Computed values

| Formula | Space group | System | Method | Remark | Result |
|---|---|---|---|---|---|
| MoOCl3 adsorbed on Mo(110) precovered with 8.0 Cl per nm² | - | 1.12 nm² cell | RPBE//rev-vdW-DF2 | the same calculation in rev-vdW-DF2 missed its lab check on clean surfaces; the layer rearranges into a higher form than its reference, and a lower one may exist; an adsorbed state may be short-lived; it may split as it lands | E_ads − E_ads(clean surface), positive if weaker 5.02 eV |
| alpha-alumina | R-3c, #167 | Hf atom occupying an Al lattice site adjacent to a Ge atom occupying an Al lattice site, minimum-energy configuration at every charge state | DFT-r2SCAN | not checked against measurements | minimum principal component of the elastic dipole tensor, charge state -2, Fermi level at the valence band maximum (positive for expansion) 16.7 eV; median eigenvalue of Pij for q = -2 and EF = Ev (positive = lattice expansion) 61.1 eV; highest elastic dipole principal value for the defect with charge -2, Fermi level at the top of the valence band (expansion positive) 61.1 eV |
| reaction in which HO2⁻ in water oxidizes the silicon–silicon bond of the Si model cluster SiF3-SiH2SiH3 | - | with 3 extra water molecules treated explicitly, 1 mol L⁻¹ etchant, oxidation via a multistep mechanism | ωB97M-V/C-PCM//B3LYP-D4 | this method missed its lab check | Gibbs free energy of association of the separated reactants into the reactant complex at 25 °C 18.6 kJ/mol; ΔG for forming the first intermediate, an adduct, from the separate reactants at 25 °C -72.9 kJ/mol; Gibbs energy at 25 °C of the 2nd TS (Si–O bond formation, 3 hydrogen transfers) minus that of the separated reactants -3.9 kJ/mol; Gibbs free energy change from the separated reactants to the second intermediate, an adduct, at 25 °C -43.7 kJ/mol; free energy of the third transition state (Si-O bond breaking) with respect to the isolated reactants at 25 °C -44.4 kJ/mol; ΔG(INT3, adduct) vs. separated reactants at 25 °C -66.7 kJ/mol |
| monoclinic zirconia | - | Ta atom occupying a Zr lattice site adjacent to a Sc atom occupying a Zr lattice site, charge 0, atom: O with 1 Ta at 2.04 Å, 2 Zr at 2.16 to 2.27 Å and 1 Sc at 2.39 Å, 2.0 Å from the defect | DFT-r2SCAN | - | O Bader charge q (ground state) -1.31 e; Δq_Bader(O) relative to the pristine bulk 0.05 e |
| adsorbed N on the stepped (211) face of Ir | - | 5.5 N/nm² adlayer (4 per cell), weakest-bound atom in its most stable position, in the presence of the other adatoms | rev-vdW-DF2 | metastable, as a structure with two adatoms bonded lies lower | lowest of the three vibrational frequencies of N (host atoms fixed) 148 cm^-1; vibrational wavenumber of N in the frozen host (intermediate mode of three) 532 cm^-1; N vibrational frequency (highest of three modes, frozen lattice) 694 cm^-1 |
| OH-terminated α-cristobalite SiO2(101) bearing 4.9 single Si–OH groups per square nanometer | - | C atom (in C12H31GaN3; bonded to 2 H, N and C; C-N 1.49 Å, C-C 1.51 Å; one of 2 alike) of reacted Ga(NEt2)3 (turned into C12H31GaN3 (with H from the slab, on O)), 0.61 nm⁻² coverage | r2SCAN+rVV10 | other products may be lower | r(C-H) 1.09 angstrom; height above the topmost non-hydrogen atom of the adsorbate-free surface 2.5 angstrom |
| cubic cobalt disilicide (CoSi2) | Fm-3m, #225 | vacancy-mediated migration of Ir, from substitutional Ir on the Si sublattice plus an Si vacancy, the most stable pair having Ir on an Co site | PBEsol on r2SCAN geometries | the same calculation in r2SCAN missed its lab check; an upper bound; a lower path may be missing | Q at fixed vacancy concentration 1.66 eV |
| 2H-aluminum nitride | - | Hf atom occupying an Al lattice site adjacent to a B atom occupying an Al lattice site, charge -1, atom: N with 1 B at 1.67 Å, 2 Al at 1.89 Å and 1 Hf at 2.07 Å, 1.7 Å from the defect | r2SCAN ΔSCF | such values missed their lab check; the ground state's spin is unsure | N 1s core-level shift relative to the perfect crystal -0.49 eV; initial-state N 1s binding-energy shift with respect to the pristine crystal -0.13 eV; final-state term of the N 1s CLS (referenced to the defect-free bulk) -0.36 eV |